Within r²SCAN, tetragonal ScHfZnGa intermetallic (space group P4mm, #99) is found to have a density of states at the Fermi level of 0.25 per eV per atom.
Within r²SCAN, orthorhombic MgPdAl intermetallic (space group Pbcm, #57) is found to have a density of states at the Fermi level of 0.25 per eV per atom.
monoclinic GeIr$_{2}$Si (space group P2$_{1}$/m, #11) was studied in r²SCAN, where its density of states at the Fermi level equals 0.51 per eV per atom.
Within r²SCAN, orthorhombic RhCuAuIn intermetallic (space group Pmmm, #47) is found to have a density of states at the Fermi level of 0.21 per eV per atom.
Within r²SCAN, orthorhombic Y$_{3}$Co$_{2}$In$_{3}$ intermetallic (space group Amm2, #38) is found to have a density of states at the Fermi level of 0.59 per eV per atom.
Within r2SCAN+rVV10, monoclinic K$_{2}$MnSb$_{2}$Se$_{6}$ (space group C2/m, #12) is found to have a density of states at the Fermi level of 0.46 per eV per atom.
hexagonal tin tantalum telluride (SnTaTe$_{2}$) (space group P-6m2, #187) was studied in r2SCAN+rVV10, where its density of states at the Fermi level equals 0.54 per eV per atom.
orthorhombic europium platinum silicide (Eu$_{2}$Pt$_{3}$Si$_{5}$) (space group Ibam, #72) was studied in r²SCAN, where its density of states at the Fermi level equals 0.42 per eV per atom.
orthorhombic Fr$_{3}$Au$_{4}$ intermetallic (space group Cmcm, #63) was studied in r²SCAN, where its density of states at the Fermi level equals 0.20 per eV per atom.
Within r²SCAN, rhombohedral CaAg$_{9}$Bi$_{2}$ intermetallic (space group R-3m, #166) is found to have a density of states at the Fermi level of 0.32 per eV per atom.
Within r²SCAN, NiRu2Al3 (space group Cmmm) is found to have a density of states at the Fermi level of 0.22 per eV per atom.
Within r²SCAN, tetragonal rubidium aluminum tin silicide (Rb$_{2}$Al$_{2}$SnSi) (space group P4mm, #99) is found to have a density of states at the Fermi level of 0.16 per eV per atom.
Within r²SCAN, trigonal NiIr$_{2}$Ga$_{3}$ intermetallic (space group P-3m1, #164) is found to have a density of states at the Fermi level of 0.25 per eV per atom.
tetragonal niobium iron boride (Nb$_{2}$FeB$_{2}$) (space group P4/mbm, #127) was studied in r²SCAN, where its density of states at the Fermi level equals 0.32 per eV per atom.
tetragonal Ni$_{9}$CuAl$_{2}$ intermetallic (space group P4/mmm, #123) was studied in r²SCAN, where its density of states at the Fermi level equals 0.67 per eV per atom.
Within r²SCAN, orthorhombic lanthanum cobalt silicide (LaCoSi$_{3}$) (space group Cmmm, #65) is found to have a density of states at the Fermi level of 0.45 per eV per atom.